Simulation summary

gaseous Nb(NtBu)(OH), name: (tert-butylimido)(hydroxo)niobium
functional: binary-encounter-Bethe (BEB) theory on G0W0 levels//ωB97X-D3(BJ)
remark: not checked against measurements; a ground state's spin is unsure
total electron-impact ionization cross section at 8 eV: 0.382 Å²
total electron-impact ionization cross section at 10 eV: 1.23 Å²
total electron-impact ionization cross section at 12 eV: 2.35 Å²
total electron-impact ionization cross section at 15 eV: 5.07 Å²
total electron-impact ionization cross section at 20 eV: 10.1 Å²
total electron-impact ionization cross section at 30 eV: 16.6 Å²

gaseous Te(SiMe3)2, name: bis(trimethylsilyl)tellurium
functional: binary-encounter-Bethe (BEB) theory on G0W0 levels//ωB97X-D3(BJ)
remark: not checked against measurements
total electron-impact ionization cross section at 8 eV: 0.117 Å²
total electron-impact ionization cross section at 10 eV: 1.20 Å²
total electron-impact ionization cross section at 12 eV: 3.14 Å²
total electron-impact ionization cross section at 15 eV: 7.03 Å²
total electron-impact ionization cross section at 20 eV: 15.1 Å²
total electron-impact ionization cross section at 30 eV: 25.4 Å²

gaseous BH(NEt2), name: (diethylamido)hydridoboron
functional: binary-encounter-Bethe (BEB) theory on G0W0 levels//ωB97X-D3(BJ)
remark: not checked against measurements
total electron-impact ionization cross section at 8 eV: 0.0509 Å²
total electron-impact ionization cross section at 10 eV: 0.372 Å²
total electron-impact ionization cross section at 12 eV: 0.878 Å²
total electron-impact ionization cross section at 15 eV: 2.27 Å²
total electron-impact ionization cross section at 20 eV: 5.89 Å²
total electron-impact ionization cross section at 30 eV: 11.2 Å²

gaseous IrCp(CO)(thf), name: carbonyl(cyclopentadienyl)(tetrahydrofuran)iridium
functional: binary-encounter-Bethe (BEB) theory on Hartree-Fock orbitals with an ωB97M-V threshold
remark: not checked against measurements
total electron-impact ionization cross section at 8 eV: 0.685 Å²
total electron-impact ionization cross section at 10 eV: 1.61 Å²
total electron-impact ionization cross section at 12 eV: 3.16 Å²
total electron-impact ionization cross section at 15 eV: 5.79 Å²
total electron-impact ionization cross section at 20 eV: 11.7 Å²
total electron-impact ionization cross section at 30 eV: 21.1 Å²

gaseous LaCl2, name: lanthanum dichloride
functional: binary-encounter-Bethe (BEB) theory on G0W0 levels//ωB97X-D3(BJ)
remark: not checked against measurements
total electron-impact ionization cross section at 8 eV: 0.732 Å²
total electron-impact ionization cross section at 10 eV: 1.37 Å²
total electron-impact ionization cross section at 12 eV: 2.23 Å²
total electron-impact ionization cross section at 15 eV: 4.77 Å²
total electron-impact ionization cross section at 20 eV: 7.91 Å²
total electron-impact ionization cross section at 30 eV: 11.4 Å²

gaseous Zn(NH2), name: amidozinc
functional: binary-encounter-Bethe (BEB) theory on G0W0 levels//ωB97X-D3(BJ)
remark: not checked against measurements
total electron-impact ionization cross section at 8 eV: 0.00681 Å²
total electron-impact ionization cross section at 10 eV: 0.339 Å²
total electron-impact ionization cross section at 12 eV: 0.836 Å²
total electron-impact ionization cross section at 15 eV: 1.59 Å²
total electron-impact ionization cross section at 20 eV: 2.79 Å²
total electron-impact ionization cross section at 30 eV: 4.45 Å²

gaseous GeMe2Et, name: ethyldimethylgermanium
functional: binary-encounter-Bethe (BEB) theory on G0W0 levels//ωB97X-D3(BJ)
remark: not checked against measurements
total electron-impact ionization cross section at 8 eV: 0.103 Å²
total electron-impact ionization cross section at 10 eV: 0.480 Å²
total electron-impact ionization cross section at 12 eV: 1.25 Å²
total electron-impact ionization cross section at 15 eV: 3.00 Å²
total electron-impact ionization cross section at 20 eV: 7.03 Å²
total electron-impact ionization cross section at 30 eV: 12.5 Å²

gaseous Ir(C2H4)2, name: bis(ethylene)iridium
functional: binary-encounter-Bethe (BEB) theory on G0W0 levels//ωB97X-D3(BJ)
remark: not checked against measurements
total electron-impact ionization cross section at 8 eV: 0.0944 Å²
total electron-impact ionization cross section at 10 eV: 1.13 Å²
total electron-impact ionization cross section at 12 eV: 2.66 Å²
total electron-impact ionization cross section at 15 eV: 5.27 Å²
total electron-impact ionization cross section at 20 eV: 9.61 Å²
total electron-impact ionization cross section at 30 eV: 15.4 Å²

gaseous Sb(SH)2, name: bis(sulfanyl)antimony
functional: binary-encounter-Bethe (BEB) theory on G0W0 levels//ωB97X-D3(BJ)
remark: not checked against measurements
total electron-impact ionization cross section at 8 eV: 0.0898 Å²
total electron-impact ionization cross section at 10 eV: 0.549 Å²
total electron-impact ionization cross section at 12 eV: 1.86 Å²
total electron-impact ionization cross section at 15 eV: 4.25 Å²
total electron-impact ionization cross section at 20 eV: 7.74 Å²
total electron-impact ionization cross section at 30 eV: 11.8 Å²

gaseous Si(NH3), name: amminesilicon
functional: binary-encounter-Bethe (BEB) theory on G0W0 levels//ωB97X-D3(BJ)
remark: not checked against measurements
total electron-impact ionization cross section at 8 eV: 0.934 Å²
total electron-impact ionization cross section at 10 eV: 2.12 Å²
total electron-impact ionization cross section at 12 eV: 3.23 Å²
total electron-impact ionization cross section at 15 eV: 4.55 Å²
total electron-impact ionization cross section at 20 eV: 6.13 Å²
total electron-impact ionization cross section at 30 eV: 7.91 Å²

gaseous Co(C2Me2)(CO)2(NO), name: (2-butyne)dicarbonyl(nitrosyl)cobalt
functional: binary-encounter-Bethe (BEB) theory on G0W0 levels//ωB97X-D3(BJ)
remark: not checked against measurements; spin-contaminated
total electron-impact ionization cross section at 8 eV: 0.0421 Å²
total electron-impact ionization cross section at 10 eV: 0.622 Å²
total electron-impact ionization cross section at 12 eV: 1.50 Å²
total electron-impact ionization cross section at 15 eV: 2.85 Å²
total electron-impact ionization cross section at 20 eV: 7.06 Å²
total electron-impact ionization cross section at 30 eV: 14.1 Å²

gaseous LuI, name: lutetium monoiodide
functional: binary-encounter-Bethe (BEB) theory on G0W0 levels//ωB97X-D3(BJ)
remark: not checked against measurements
total electron-impact ionization cross section at 8 eV: 0.413 Å²
total electron-impact ionization cross section at 10 eV: 1.26 Å²
total electron-impact ionization cross section at 12 eV: 2.88 Å²
total electron-impact ionization cross section at 15 eV: 5.07 Å²
total electron-impact ionization cross section at 20 eV: 7.54 Å²
total electron-impact ionization cross section at 30 eV: 10.1 Å²